GaZr₄N₃(101̄3) (space group No. 194) / GGA-PBEsol / surface energy 2.18 J/m2
Ca₄CdSe₅ (space group No. 160) / HSE06 hybrid DFT / theoretical least direct gap 2.52 eV / theoretical band gap with spin-orbit coupling 2.39 eV
inverse spinel NiFe₂O₄ (space group No. 74) / r2SCAN+rVV10 / volume 10.1 Å³/atom
Cu2ZnO4 (space group I41/amd) / r2SCAN meta-GGA / bulk modulus 96 GPa
Zn₃MoN₄ (space group No. 25) / HSE06 hybrid DFT / theoretical band gap 1.35 eV
RbAg₃Cu₄Al₈Te₁₆(100) (space group No. 82) / r2SCAN meta-GGA / surface energy 0.39 J/m2
ThCo₂Ni₃(010) (space group No. 65) / RPBE (remark: on the ThNi side of (010), next to Ni and Th) / barrier to splitting adsorbed N2 in RPBE 1.02 eV / barrier to splitting gaseous N2 in RPBE 0.10 eV / energy of N2's fragments side by side in RPBE -0.99 eV / transition-state energy for splitting N2 in RPBE 0.102 eV
CaY2O4 (space group Pnma) / r2SCAN meta-GGA / energy of formation -3.62 eV/atom
CsKSnS₃ (space group No. 12) / G₀W₀@r2SCAN (with r2SCAN's spin-orbit coupling added) / theoretical least direct gap by G0W0 with spin-orbit coupling 4.36 eV / theoretical excess of the least direct gap over the band gap by G0W0 with spin-orbit coupling 0.09 eV
K₂Nb₃Br₉(110) (space group No. 12) / r2SCAN+rVV10 / surface energy 0.23 J/m2
Zr₂GeN (space group No. 194) / GGA-PBEsol / shear modulus 80 GPa / Young's modulus 207 GPa
Bi₂NiMnO₆ (space group No. 15) / r2SCAN+U / energy of formation -1.50 eV/atom
Zr₃TaZn₈ (space group No. 160) / r2SCAN meta-GGA / net moment 0.00 μB/atom
Sr₂GaBr (space group No. 11) / r2SCAN+rVV10 / net moment 0.00 μB/atom
C40 VGe₂ (space group No. 181) / r2SCAN meta-GGA / largest atomic moment 0.43 μB / magnetisation 0.11 T / size of the spin polarisation at Fermi level 34 % / lead of parallel spins over the best other order 7 meV per magnetic atom
Gd₂ZrO₅(211̄) (space group No. 14) / r2SCAN meta-GGA (remark: may be polar) / surface energy 1.14 J/m2